Simulation summary

the Bethe-Salpeter equation for an X-ray absorption spectrum (on r2SCAN's bands) gives LiTlHPO3 (C2) a BSE-calculated cross-section σ at the first peak of the lithium K-edge NEXAFS spectrum of 0.970 Mb.
the Bethe-Salpeter equation for an X-ray absorption spectrum (on r2SCAN's bands) predicts that LiHF₂ (R3̄m) has a BSE-calculated cross-section σ at the first peak of the lithium K-edge NEXAFS spectrum of 8.550 Mb.